Computed values

the gas-phase dissociative ionization e⁻ + Se(OH)(OtBu) → Se(OtBu)⁺ + OH + 2 e⁻ / r2SCAN-D4//ωB97X-D3(BJ) (remark: not checked against measurements) / thermochemical threshold energy at 0 K: 10.83 eV
reaction Si3H8* → SiH3SiHSiH3* + H* on Si-terminated C54-TiSi2(111) precovered with 3.9 (Cp) per nm², 1.82 nm² of surface per periodic cell / harmonic transition-state theory on RPBE//rev-vdW-DF2 (remark: it may split as it lands; the layer has a lower arrangement that the search missed; the surface itself rearranges; the layer rearranges into a higher form than its reference, and a lower one may exist; the barrier may be too low, as DFT didn't follow the whole path; the reactant is unbound in this method, so this means little) / log10 of the forward rate constant in s⁻¹ (200 °C): -15.9 / log10 of the forward rate constant in s⁻¹ (300 °C): -11.2 / log10 of the forward rate constant in s⁻¹ (400 °C): -7.8
OH on S's site in free-standing monolayer WSSe (Janus 2H) / r2SCAN+rVV10 / most stable charge with Fermi level in mid gap: 1 e
a Si vacancy near the interface of Al2O3 on Si(001), 3.0 Å into the Si from interface 2, the lower (001) face of Si against Al2O3, at a site bonded to 4 Si / HSE (remark: one site in one model; this method missed its lab check) / isotropic Si-29 hyperfine coupling of the atom with the most spin (charge state -1): -332.8 MHz
Mo3Si (trimolybdenum silicide) (No. 223), hafnium diffusion by exchange with a vacancy, occupying the Mo lattice site, associated with a missing Mo atom / optB86b-vdW on r2SCAN geometries (remark: the same calculation in r2SCAN missed its lab check) / activation energy of diffusion at a fixed vacancy concentration: 2.96 eV
amorphous Ga2O3, Ga atom (bonded to 4 O; 2.96 Å from the defect) at interstitial H (charge +1; as a hydroxyl; nearest metals Ga at 2.4 Å, Ga at 2.5 Å, Ga at 2.7 Å, Ga at 3.0 Å and Ga at 3.5 Å) / HSE06 on r2SCAN geometries (remark: such values missed their lab check; a learned potential made the glass; includes a lasting rearrangement of the glass; the sign means little, as η is near 1) / quadrupole coupling C_Q of ⁷¹Ga: 19.0 MHz
amorphous indium gallium zinc oxide with an atomic ratio of In:Ga:Zn = 1:4:1, H atom (neighbours Ga at 1.70 Å (which has 5 O), Ga at 1.77 Å (5 O); nearest O at 2.20 and 2.30 Å) at an O vacancy with one H 3.7 Å away (charge 0; as H on metal; the missing O was bonded to 3 Ga; the metals nearest to the vacant site are Ga at 1.5 Å, Zn at 2.1 Å, Ga at 2.6 Å, Ga at 3.1 Å and In at 4.0 Å) / HSE06 on r2SCAN geometries (remark: not checked against measurements; a learned potential made the glass; this form is never the stable one in HSE06) / isotropic ¹H hyperfine coupling: 8.8 MHz / principal ¹H hyperfine value (smallest in size): 7.1 MHz / principal ¹H hyperfine value (middle in size): 8.2 MHz / principal ¹H hyperfine value (largest in size): 11.3 MHz
wurtzite-phase Al0.67Sc0.33N (0001) layer between two grounded Ti-terminated TiN (111) contacts, 8 cation planes thick, ordered alloy with zigzag chains of the rarer cation, rock-salt TiN strained to fit the film, single domain, with Y in place of all the outermost cations at its top interface, polarized away from the top interface / PBEsol on r2SCAN+rVV10 geometries (remark: the same calculation in HSE06 missed its lab check; the electrode is strained by up to 5.6%; carriers spilled into the film in r2SCAN+rVV10, so barriers and fields reflect a pinned band edge, not the interface) / electron barrier (interface that the polarization points away from): -0.71 eV / electron barrier (interface that the polarization points toward): 1.65 eV / hole barrier (interface that the polarization points away from): 3.75 eV / hole barrier (interface that the polarization points toward): 1.39 eV
zinc-blende ZnS, Cl_S center / HSE (remark: this method missed its lab check) / highest stable charge: 1 e / lowest stable charge: 0.00 e
monoclinic zirconium oxide, Nb_Zr-F_i associate, charge -2, spin 1, about C1 symmetry, nucleus: O with 2 Zr at 2.04 to 2.10 Å, 1 Nb at 2.18 Å and 1 F at 2.30 Å, 2.18 Å from the atom with the most spin / r2SCAN on HSE06 geometries (remark: in a test radical the isotropic part was over 25% off the all-electron value) / isotropic ¹⁷O hyperfine coupling a: -1.46 MHz / axial ¹⁷O hyperfine coupling b (A∥ = a + 2b): 1.22 MHz
AlN (aluminum nitride), Mg_Al-Y_Al associate, minimum-energy configuration at every charge state / HSE (remark: not checked against measurements) / change in formation energy at a hydrostatic volume change of -1.5% (charge +1, Fermi level at the valence band top): 334 meV / change in formation energy at a hydrostatic volume change of +1.5% (charge +1, Fermi level at the valence band top): -329 meV / change in formation energy at -2% biaxial strain in the (001) plane (charge +1, Fermi level at the valence band top): 637 meV / change in formation energy at -1% strain under uniaxial stress along [100] in the most favourable orientation (charge +1, Fermi level at the valence band top): 85 meV / change in formation energy at +1% strain under uniaxial stress along [100] in the most favourable orientation (charge +1, Fermi level at the valence band top): -142 meV
gaseous CoCp(CO)(thf)⁺, doublet, cation of: carbonyl(cyclopentadienyl)(tetrahydrofuran)cobalt / ωB97X-D3(BJ) / shortest Co-C distance (center to ligand): 1.840 Å / longest Co-C distance (center to ligand): 2.134 Å / Co-O distance (center to ligand): 1.926 Å / C-Co-Cp angle: 124 degrees / C-Co-O angle: 99 degrees / Cp-Co-O angle: 137 degrees
WC (tungsten carbide) (No. 187), migration of the titanium interstitial / PBEsol on r2SCAN geometries (remark: not checked against measurements) / migration barrier (within the (001) plane): 1.71 eV / upper bound on the migration barrier (in all three dimensions): 2.98 eV / solution energy at the highest saddle (against bulk Ti): 10.90 eV
RuHCl3 + BH3 → RuH2Cl2 + BH2Cl TS (ligand exchange, gas phase), triplet PES, step 2/2 / ωB97X-D3(BJ) / magnitude of the imaginary frequency: 236 cm-1 / Ru-B distance (additional bond between the two reactants): 2.25 Å / Ru-B Mayer bond order (additional bond between the two reactants): 0.39 / total Hirshfeld charge on the first reactant's atoms: 0.12 e / net spin population on the first reactant's atoms: 1.88
a-GeSe2, reaction Ge-Se + NH3 → Ge-NH2 + H-Se of one molecule with one Ge-Se bond, local geometry of one site selected for a low transition state: Ge–Se 2.37 Å, Ge–Se–Ge 101°, 4 Se nearest neighbours at the attacked Ge, 2 Ge at the leaving Se / r2SCAN on r2SCAN+rVV10 geometries (remark: not checked against measurements; a learned potential made the glass) / energy of the molecule beside the bond before it reacts (relative to the free gas and the empty glass): -0.18 eV
amorphous Ga-Zn mixed oxide with a molar Ga-to-Zn ratio of 1:5, O atom (bonded to 4 Zn; 3.40 Å from the defect) at an O vacancy holding two H (charge 0; as two H on metals; the missing O was bonded to 1 Ga and 3 Zn; nearest metals Ga at 1.6 Å, Zn at 2.1 Å, Zn at 2.2 Å, Zn at 3.0 Å and Zn at 3.5 Å) / LAK on r2SCAN geometries (remark: such values missed their lab check; a learned potential made the glass; includes a lasting rearrangement of the glass) / quadrupole coupling C_Q of ¹⁷O: 4.02 MHz